Calculated properties

According to the study of adsorption in BEEF-vdW (on RPBE's structures), a (101)-oriented surface of Pt3Ge (space group I4/mcm) has a BEEF-vdW ensemble spread of the O* binding energy of 0.18 eV, a BEEF-vdW uncertainty in the adsorption energy of CO of 0.18 eV and a BEEF-vdW ensemble spread of the difference between the O* and CO* binding energies of 0.27 eV.
At the r2SCAN level, Al6Mn6Lu (space group Imm2) shows a rigidity modulus of 80 GPa and a Young's modulus of 186 GPa.
At the r2SCAN level, Sn2Sb2Te4S (space group P-3m1) shows a compression modulus of 26 GPa.
According to r2SCAN, a (100)-oriented surface of cubic pyrochlore scandium pyrogermanate (remark: a learned potential puts a cut that couldn't be used 0.37 J/m² lower) has an electron affinity χ from a semilocal functional of 3.56 eV and a semilocal ionization energy of 7.81 eV.
At the r2SCAN level, Pt2Te (space group P63/mmc) shows a volume per atom of 19.6 Å³/atom.
According to r2SCAN, a (015)-oriented surface of W2B3 (space group Imm2) has a γ_surf of 2.85 J m⁻².
According to r²SCAN+U, Ga2Mn3O8 (space group C2/m) has a largest atomic magnetic moment of 3.29 μ_B, a μ_0M_s of 0.00 T and an energy of the lowest non-ferromagnetic order relative to the ferromagnetic state of -17 meV per magnetic atom.
According to r²SCAN+rVV10, AuPd3Mg2 (space group Cmmm) has a volumetric mass density of 10.02 g/cm^3, an energy relative to competing phases of -1 meV per atom, a crystal binding energy relative to isolated atoms of 4.06 eV atom⁻¹ and a Fermi-level density of states of 0.25 per eV per atom.
At the r2SCAN level, Nd5Ge3O (space group P63/mcm) shows a volume per atom of 24.3 Å³/atom.
According to r2SCAN, the (10-2) surface of Co2Al9 (space group P21/c) (no spin) has a γ_surf of 1.52 J m⁻².
At the HSE06 with spin-orbit coupling level, BiAuO2 (space group P21/m) shows a difference between the direct and fundamental band gaps (HSE06+SOC) of 0.64 eV and a decrease in the HSE06 bandgap on including SOC of 0.27 eV.
According to the study of a defect (r²SCAN, against HSE06's band edges, with one trapped carrier's self-interaction removed), Sb_Si in Ga3SiCN3 (space group Pm) has an E_f(defect) at E_F = (E_V + E_C)/2 for the most favorable chemical potentials of 3.34 eV.